First-principles data

Formula, Case, Theory, Remark, Result
"dissociation of adsorbed SiH4 into adsorbed SiH3 and H on the Br-covered, Si-terminated Mo3Si(110) surface (7.4 Br nm⁻²)", 1.35 nm² cell, RPBE//rev-vdW-DF2, -, activation barrier from the adsorbed reactant 1.38 eV; energy of the transition state relative to the gas-phase reactant 1.48 eV
reaction Rh(C2H4)2(acac)* → Rh(CH3C(O)CHC(CH2)O)(C2H4)2* + H* on Rh(111) precovered with 11.4 Al per nm², "1.57 nm² cell, acac: acetylacetonate", r2SCAN+rVV10//rev-vdW-DF2, "the same calculation in rev-vdW-DF2 missed its lab check on clean surfaces' barriers; the surface itself rearranges; it may split as it lands; the layer has a lower arrangement that the search missed; the barrier may be far too high, as the path may not begin at the reactant's lowest pose; the search may have missed a lower arrangement of the layer; the slab's lower magnetic state isn't used", activation barrier from the adsorbed reactant 2.10 eV
CH3CH(CH2)NC(CH3)NC(CH3)CH3(ads) → CH3C(CH3)NC(CH3)NCH(CH2)CH2(ads) + H(ads) on Al-terminated NiAl(100), -, r2SCAN+rVV10//rev-vdW-DF2, the same calculation in rev-vdW-DF2 missed its lab check, activation barrier from the adsorbed reactant 1.18 eV
the reaction AlClI2* → AlI2* + Cl* on Al/Cu-terminated η2-CuAl(001) (axes b < c < a), -, RPBE//rev-vdW-DF2, -, activation barrier from the adsorbed reactant 0.48 eV; energy of the transition state relative to the gas-phase reactant -0.97 eV
CpRu(CO)2Et* → CpRu(CO)2(C2H4)* + H* on Ru(0001) with 7.5 NH per nm² preadsorbed, 1.59 nm² cell, optB88-vdW//rev-vdW-DF2, the same calculation in rev-vdW-DF2 missed its lab check on clean surfaces' barriers; the layer has a lower arrangement that the search missed, activation barrier from the adsorbed reactant 1.22 eV
Ni(CH2CHCH2)2* dissociation to Ni(CH2CHCH2)(CH2CCH2)* + H* on the (111) face of Si-terminated NiSi2 carrying 5.2 CH3 per nm², 1.15 nm² cell, optB88-vdW//rev-vdW-DF2, the same calculation in rev-vdW-DF2 missed its lab check on clean surfaces' barriers; the surface itself rearranges, activation barrier from the adsorbed reactant 1.68 eV; energy of the transition state relative to the gas-phase reactant -0.05 eV
the reaction CH3C(CH)N* → CH2C(CH)N* + H* on Al/Cu-terminated θ-CuAl2(101), -, optB88-vdW//rev-vdW-DF2, the same calculation in rev-vdW-DF2 missed its lab check; the surface itself rearranges, activation barrier from the adsorbed reactant 1.32 eV
dissociation of adsorbed HCOOH into adsorbed HCOO and H on Mo(110) at an EtCp precoverage of 2.3 nm⁻², 1.75 nm² cell, rev-vdW-DF2, this method missed its lab check on clean surfaces' barriers, activation barrier from the adsorbed reactant 0.39 eV; reverse activation barrier from the separately adsorbed products 1.68 eV
the reaction Co(CH2CHCH2)(CO)3* → Co(CO)3* + CH2CHCH2* on Co/Si-terminated CoSi(100) precovered with 14.1 Si per nm², 1.56 nm² cell, RPBE//rev-vdW-DF2, "the surface itself rearranges; the barrier may be far too high, as the path may not begin at the reactant's lowest pose; DFT didn't follow the whole path; the reactant is unbound in this method, so this means little", activation barrier from the adsorbed reactant 0.73 eV
surface reaction C5H5* → cyclo[CCHCHCHCH]* + H* on Mo5Si3(110) (Si termination), -, RPBE//rev-vdW-DF2, -, activation barrier from the adsorbed reactant 0.96 eV
the reaction SiI2CH2CHCH2* → SiICH2CHCH2* + I* on Co/Si-terminated CoSi2(110), -, optB88-vdW//rev-vdW-DF2, the same calculation in rev-vdW-DF2 missed its lab check, activation barrier from the adsorbed reactant 0.06 eV
"SiH(CH3)3* → Si(CH3)3* + H* step on iridium(111) carrying 2.5 preadsorbed N,N'-dimethylacetamidinate (Me-amd) ligands per nm²", "1.61 nm² cell, Me-amd: N,N'-dimethylacetamidinate", optB88-vdW//rev-vdW-DF2, "the same calculation in rev-vdW-DF2 missed its lab check on clean surfaces' barriers; the path may rise further; only an estimate, as no saddle converged", activation barrier from the adsorbed reactant 0.06 eV; energy of the transition state relative to the gas-phase reactant -0.73 eV